Computed values

[r²SCAN] KAlV₃O₈ [#8]: net magnetic moment μ = 0.2 Bohr magnetons per atom